Calculated properties

ordered Ga₀.₂₅Al₀.₇₅As(010) slab [Cm, monoclinic], 9.9 Å slab by DFT-LDA -> E_surf 0.80 J m⁻²
wurtzite indium mononitride, As_N defect, 1 out of 18 by r2SCAN meta-GGA -> a-axis lattice constant 3.587 angstrom, unit-cell parameter c 5.809 angstrom, average distance from the impurity site to the 4 nearest atoms 2.500 angstrom, volumetric strain based on volume per atom 3.501 %
AgCuIn₆ [C2/m, monoclinic] by SevenNet-l3i5 (machine-learned potential) -> atomic volume 24.9 Å³/atom
Sn₂PbS₃(101̄0) slab [P3̄m1, trigonal], 7.2 Å slab by PET-MAD-S 1.6 (machine-learned potential) -> E_surf 0.25 J m⁻²
HfTiN(010) slab [Cmmm, orthorhombic], 7.5 Å slab by DFT (PBEsol) -> DOS within ~0.2 eV of EF 0.926 states/eV per atom
ordered ZnS₀.₅Se₀.₅ [P4̄m2, tetragonal], neutral Se_S defect, supercell of 32 atoms by HSE06@PBE -> calculated max. energy gap near EF 2.519 eV, calculated energy gap between occupied and unoccupied states 2.519 eV
ordered PbS₀.₅Se₀.₅(112̄0) slab [R3̄m, rhombohedral], 8.6 Å slab by DFT (PBE) -> E_surf 0.24 J m⁻²
LiAl3 [I4/mmm], (100) surface, 8.1 Å film by PW91 -> calculated band gap 0.00 eV